| formula | space group | case | theory | remark | result |
|---|---|---|---|---|---|
| intermetallic MnFePt | P3m1 | at the lattice parameters of MnFeNi | DFT (PBEsol) | - | DOS within ~0.2 eV of E_F 1.080 states/eV per atom; average v_F 3.707 10⁵ m/s |
| intermetallic Ag2Cu3NiSn2 | Amm2 | (001) biaxial strain, ε = -1% | DFT (PBE) | - | DOS within ~0.2 eV of E_F 0.387 states/eV per atom |
| niobium monophosphide | P-6m2 | - | PBE+rVV10L | - | DOS within ~0.2 eV of E_F 0.255 states/eV per atom |
| ordered NbS0.5Se0.5Te | P3m1 | - | LAK | - | DOS within ~0.2 eV of E_F 1.080 states/eV per atom |
| RuNiGe4 | R-3m | - | DFT (PBE) | - | DOS within ~0.2 eV of E_F 0.475 states/eV per atom |
| NiPdGe | P4/nmm | on the lattice of IrPdGe | WC | - | DOS within ~0.2 eV of E_F 0.232 states/eV per atom |
| copper magnesium arsenide (CuMg4As3) | P-6m2 | - | DFT (PBE) | - | DOS within ~0.2 eV of E_F 0.165 states/eV per atom |
| intermetallic NbNi4 | I4/m | - | DFT (PBEsol) | - | DOS within ~0.2 eV of E_F 1.094 states/eV per atom |
| L12 NbCo3 | - | -3% biaxial strain in (001), no Poisson relaxation | DFT (PBE) | - | DOS within ~0.2 eV of E_F 0.947 states/eV per atom; average v_F 2.732 10⁵ m/s; strain energy 40.53 meV/atom; average in-plane stress (σ_xx + σ_yy)/2 (tensile > 0) -18.87 GPa |
| AuTe2I | Pmma | - | DFT (r2SCAN) | doubtful | DOS within ~0.2 eV of E_F 0.100 states/eV per atom |
| RuNi | P4/mmm | +4.5% shear strain between [001] and [100] | WC+SOC | - | DOS within ~0.2 eV of E_F 1.390 states/eV per atom; average v_F 3.572 10⁵ m/s |
| strontium zirconium palladium silicide (SrZrPd4Si4) | P4mm | - | DFT (r2SCAN) | - | DOS within ~0.2 eV of E_F 0.502 states/eV per atom |
| palladium zinc selenide (Pd5ZnSe) | P4/mmm | - | DFT (PBEsol) | - | DOS within ~0.2 eV of E_F 0.249 states/eV per atom |
| intermetallic CuCoNiAl | F-43m | - | DFT (PBE) | not the ground state | DOS within ~0.2 eV of E_F 1.259 states/eV per atom; average v_F 2.299 10⁵ m/s; spin polarisation in the vicinity of the Fermi level -60.46 %; largest atomic spin magnetic moment 0.875 μ_B; direction-averaged Drude plasma frequency 5.334 eV; ρ × λ (directional average) 6.735 10⁻¹⁶ Ω m² |
| chromium gallium boride (Cr3GaB4) | Pmmm | +3.6% biaxial strain in (001), no Poisson relaxation | DFT (PBEsol) | - | DOS within ~0.2 eV of E_F 0.611 states/eV per atom; strain energy 39.99 meV/atom; average in-plane stress (σ_xx + σ_yy)/2 (tensile > 0) 19.73 GPa |
| Ru3PtPdNi | Pmm2 | +1% biaxial strain in the (001) plane | DFT (LDA) | - | DOS within ~0.2 eV of E_F 1.534 states/eV per atom |
| AsTe | Fm-3m | uniaxially strained by +2.4% along [111], zero transverse strain | PBE+D3 | doubtful | DOS within ~0.2 eV of E_F 0.579 states/eV per atom; average v_F 14.24 10⁵ m/s |
| copper dialuminide | Cmmm | - | PW91 | - | DOS within ~0.2 eV of E_F 0.351 states/eV per atom |
| tetragonal tungsten silicide | - | uniaxial [110] strain of +2.4% | AM05 | - | DOS within ~0.2 eV of E_F 0.085 states/eV per atom |
| Zr2In3Al3 | P-4m2 | - | DFT (PBEsol) | - | DOS within ~0.2 eV of E_F 0.522 states/eV per atom |
| intermetallic CoMn | Cmmm | at 6 GPa | DFT (PBEsol) | - | DOS within ~0.2 eV of E_F 1.609 states/eV per atom; average v_F 2.559 10⁵ m/s; spin polarisation in the vicinity of the Fermi level 2.38 %; largest atomic spin magnetic moment 1.587 μ_B |
| CoAuAl3 | P3m1 | -1% uniaxial strain along [0001] | DFT (PBE) | - | DOS within ~0.2 eV of E_F 0.234 states/eV per atom |
| intermetallic Zr4Al3 | P6/mmm | (0001) biaxial strain, ε = +2.4% | PW91 | - | DOS within ~0.2 eV of E_F 0.506 states/eV per atom |
| WMoN2 | Pmm2 | -1.5% uniaxial strain along [001] | DFT (PBEsol) | - | DOS within ~0.2 eV of E_F 0.522 states/eV per atom; average v_F 5.461 10⁵ m/s |